Computed values

DFT (r2SCAN) run on InZr₂C MAX phase finished: atomic volume = 18 Å3/atom